When Ni2ZnAl [Fm-3m] is calculated with r²SCAN, the electrons per atom (filled shells, Ni 3d) is 9.0, the band centre from the Fermi level (filled shells, Ni 3d) is -2.11 eV, the electrons per atom (filled shells, Zn 3d) is 9.9, the band centre from the Fermi level (filled shells, Zn 3d) is -7.61 eV, the electrons per atom (filled shells, Al 3p) is 2.8 and the band centre from the Fermi level (filled shells, Al 3p) is -4.24 eV.

When calcium metatantalate [C2/m] is calculated with r²SCAN, the mean electron effective mass is 1.30 m_e.

When ScPd6Al5 [Cmmm] is calculated with r²SCAN, the absorption of a small sphere in water (400 to 700 nm) is 24 μm²/μm³ and the absorption of a small sphere in water (700 to 1350 nm) is 6.3 μm²/μm³.

We ran r2SCAN+rVV10 on C12H12Br2N4O3 [P21] and found that its volume is 10 Å³/atom.

When Ba6PtAgAu2 [R3] is calculated with r²SCAN, the states at Fermi level with spin-orbit coupling is 0.65 per eV per atom.

We ran r2SCAN+rVV10 on Ag2RhBr6 [P-31m] and found that its net magnetic moment is 0.1 μB/atom.

When YFe2CmO6 [Pmc21] is calculated with r2SCAN+U, the formation energy is -2.8 eV/atom.

We ran r2SCAN+rVV10 on LiAsF6·3H2O [P63mc] and found that its gap slope with pressure is -147 meV/GPa, its calculated gap slope with log volume is 3.39 eV, its calculated least direct gap slope with log volume is 3.34 eV and its hydrostatic bulk modulus is 23.0 GPa.

We ran HSE06 on C10H12O4S [P21] and found that its calculated least direct gap is 5.27 eV and its calculated band gap with spin-orbit coupling is 5.24 eV.

We ran r²SCAN on CaIn [Pm-3m] and found that its formation energy is -0.6 eV/atom.

We ran r²SCAN on Zr3MnCo7Ir [R3m] and found that its states at the Fermi level is 0.81 per eV per atom.

When Eu3P6O6N8 [P-3] is calculated with r2SCAN shifted to the HSE06 gap, the onset of direct absorption at 1 per μm is 3.84 eV, the calculated onset above band gap is 0.26 eV, the onset of direct absorption at 10 per μm is 4.76 eV, the direct absorption at 589 nm is 0.00 per μm and the efficiency of an ideal solar cell 0.5 μm thick by direct absorption is 0.2 %.

When Al19CrO30 [P1] is calculated with r2SCAN+U, the formation energy is -3.3 eV/atom.

We ran r²SCAN on Co2AlGe2 [P-3m1] and found that its shear modulus is 74.4 GPa, its Young's modulus is 192 GPa, its Poisson ratio is 0.29, its density is 7.28 g/cm³, its hydrostatic bulk modulus is 148 GPa and its universal anisotropy index is 0.40.

When TaNbMo3 [C2/m] is calculated with r²SCAN, the resistivity times mean free path along worst axis is 10.4 ×10⁻¹⁶ Ω m².

When Ru2VGa [P4/mmm] is calculated with r²SCAN, the calculated band gap is 0.0 eV.

We ran r²SCAN on Sr2Au4SnSi3 [P-4m2] and found that its unscreened plasma energy of free electrons is 5.37 eV, its least unscreened plasma energy over polarisations is 4.94 eV, its lowest plasmon is 12.98 eV, its plasmonic quality −ε1/ε2 at 633 nm is 0.33, its sunlight absorbed by an opaque piece is 38 % and its daylight through a 10 nm film is 37 %.

We ran r2SCAN+rVV10 on RbLiPtCl6 [P312] and found that its mean electron effective mass is 8.20 m_e.

When CaCoTa2N4 [Cmcm] is calculated with r²SCAN, the formation energy is -1.1 eV/atom.

We ran r²SCAN on ZrMoC2 [R-3m] and found that its states at the Fermi level is 0.31 per eV per atom.

When LiThF5 [I41/a] is calculated with r²SCAN, the formation energy is -4.1 eV/atom.

We ran r2SCAN shifted to the HSE06 gap on AgBi3O6 [P2/m] and found that its refractive index at 589 nm (along a) is 2.27, its refractive index at 589 nm (perpendicular to the ab plane) is 2.69 and its refractive index at 589 nm (along b) is 2.93.

We ran HSE06 on NaTl2InBr6 [R-3] and found that its calculated least direct gap is 3.58 eV, its calculated band gap with spin-orbit coupling is 3.28 eV and its calculated least direct gap with spin-orbit coupling is 3.51 eV.

We ran HSE06 on C2H6BaN4O5 [P21/c] and found that its calculated band gap is 5.9 eV.